Calculated properties

We ran PBEsol on a neutral C vacancy in Nb2CP (P63/mmc) (32-atom cell, from the pure elements) and found that its E$_f$ is 1.33 eV.

When a neutral missing Si atom (next to 6 Ti) in Ti$_5$MoC$_4$Si$_2$ (P3m1) (48-atom cell, from the pure elements) is calculated with HSE06 (remark: doubtful: it includes the strain energy of another functional's geometry), the E$_f$ is 2.36 eV.

We ran r2SCAN-L on a neutral Ga vacancy in CdGa2SiO6 (P-3m1) (40-atom cell, from the pure elements) (remark: doubtful: it includes the strain energy of another functional's geometry) and found that its E$_f$ is 7.71 eV.

We ran r²SCAN on a neutral missing Ir atom (site 3 of 3) in Sr$_2$Ir$_4$InSb$_3$ (P$\bar{4}$m2) (40-atom cell, from the pure elements) and found that its E$_f$ is 0.43 eV.

We ran PET-OMat-S (machine-learned potential) on the neutral Ga self-interstitial in La$_8$AgGa$_2$ (P$\bar{1}$) (33-atom cell, from the pure elements) (remark: doubtful: a label or description may not fit the structure that was computed) and found that its E$_f$ is -0.64 eV.

We ran PBEsol on a neutral P vacancy (site 2 of 2) in Al6P2As3Sb (Pmm2) (24-atom cell, from the pure elements) and found that its E$_f$ is 3.86 eV.

When a neutral In vacancy in HfMn4In (F-43m) (24-atom cell, from the pure elements) is calculated with PET-OMat-S (machine-learned potential), the E$_f$ is 2.84 eV.

When a neutral missing Mg atom (14-fold site) in Mg$_8$LaAg$_4$ (I4/mmm) (52-atom cell, from the pure elements) is calculated with r²SCAN, the E$_f$ is 1.19 eV.

We ran r²SCAN on neutral antisite In on the Sb sublattice (site 1 of 6) in In$_3$Ga$_4$AsSb$_6$ (Cm) (42-atom cell, from the pure elements) (remark: doubtful: it includes the strain energy of another functional's geometry) and found that its E$_f$ is 1.46 eV.

When neutral antisite Ti on the Co sublattice in Ti$_2$CrCo (P4/mmm) (32-atom cell, from the pure elements) is calculated with r²SCAN, the E$_f$ is 1.31 eV.

We ran HSE06+D3(BJ) on a neutral missing O atom (site 3 of 3) in Mg$_2$CdSn$_3$O$_6$ (Cm) (48-atom cell, from the pure elements) (remark: doubtful: it includes the strain energy of another functional's geometry) and found that its E$_f$ is 4.47 eV.

We ran r²SCAN on a neutral missing As atom (next to 3 Al and 1 In) in In$_4$Al$_3$P$_4$As$_3$ (P1) (28-atom cell, from the pure elements) and found that its E$_f$ is 4.17 eV.